When Ti_B in c-BN (charge state +1) is calculated with r2SCAN (remark: such values missed their lab check, which had only other elements), the B 1s core-electron binding energy shift ΔCEBE referenced to defect-free bulk (initial-state model, mean of 11 atoms at a distance of 2.6 Å from the defect centre) is 0.82 eV.
We ran r2SCAN on Ge_B in cubic BAs (F-43m) (charge state +1) (remark: such values missed their lab check, which had only other elements) and found that its B 1s core-electron binding energy shift ΔCEBE referenced to defect-free bulk (initial-state model, mean of 11 atoms at a distance of 3.4 Å from the defect centre) is 0.45 eV.